Simulation summary

HSE06@PBE run on zinc-blende GaAs, (110) face, 6.1 Å film finished: ionization potential (IP) = 5.37 eV; vs measured: ionisation energy = 5.4 eV (single crystal, (110) face, cleaved surface, photoelectric yield spectra)
r²SCAN run on rhombohedral Be3 S2 Te2 Zn1 (space group R3m, rhombohedral) finished: bulk modulus B = 70 GPa
r²SCAN run on orthorhombic Ge1 Ni2 Pt1 Ti2 (space group Pmn2_1, orthorhombic) finished: DOS within ~0.4 eV of EF = 0.755 states/eV per atom
r²SCAN run on monoclinic As1 B2 N1 (space group C2/m, monoclinic), (010) face, 6.6 Å film finished: ionization potential (IP) = 5.19 eV
PBE run on monoclinic Al2 Ga3 P5 (space group Cm, monoclinic), substitutional S impurity at the P site (site 4 of 5), 1 in 15 finished: cell length a = 6.782 Å, unit-cell parameter b = 3.892 Å, cell length c = 16.03 Å, mean dopant-site bond length (CN = 4) = 2.458 Å, relative change in mean atomic volume = 0.415 %
r²SCAN run on Ru11Rh (space group Amm2), neutral Ru vacancy (site 7 of 8), 36-atom cell, Ru-rich finished: formation energy E_f = 2.79 eV
PBEsol run on CoFe (space group Cmmm), (100) surface, 8.4 Å film finished: magnetic moment per atom = 2.24 Bohr magnetons per atom
r²SCAN run on rhombohedral Al1 Ga2 O6 Ti1 (space group R3, rhombohedral) (remark: doubtful: it includes the strain energy of another functional's geometry) finished: alloy formation enthalpy from the R3 parent compounds TiAl3O6 and TiGa3O6 = 2.459 meV/atom
SevenNet-l3i5+D3(BJ) (machine-learned potential) run on rhombohedral Mg1 Se2 Zn1 (space group R3m, rhombohedral) (remark: without LO-TO splitting) finished: top zone-centre optical mode = 291 cm⁻¹
r²SCAN run on monoclinic Al2 In1 N1 P2 (space group Pm, monoclinic) finished: alloy formation enthalpy from the Pm parent compounds In3NP2 and Al3NP2 = 22.11 meV/atom
LDA run on CuPt-ordered InGaAs2 (space group R3m, rhombohedral), (11-20) face, 4.2 Å film finished: electron affinity (EA) = 3.69 eV
PBE run on tetragonal As2 Fe1 K1 Ni1 (space group I-4m2, tetragonal), (100) face, 3.8 Å film (remark: doubtful) finished: average nearest-neighbor distance ⟨dNN⟩ = 2.507 Å, film thickness measured between the outermost atomic centers = 3.079 Å, minimum atomic pair distance r_min = 2.243 Å
PBE run on Hg2 Na1, thin film exposing the (10-10) face, about 14 Å thick, with In for the outermost Hg finished: WF = 3.83 eV
HSEsol run on hexagonal Mo1 Te4 W1 (space group P-6m2, hexagonal), neutral antisite Te on the W sublattice, 24-atom cell (remark: doubtful) finished: total magnetization of the cell = 0.500 μB, highest spin moment of any atom = 0.066 μB
r²SCAN+rVV10 run on face-centered tetragonal In finished: computed band-gap energy = 0.00 eV; vs measured: band gap = 0 eV (a metal, no gap)
RPBE run on trigonal Ge1 Si3 (space group P3m1, trigonal), substitutional Sb impurity at the Si site (site 8 of 9), 1 in 27 (remark: doubtful: it includes the strain energy of another functional's geometry) finished: energy of substitution = 1.00 eV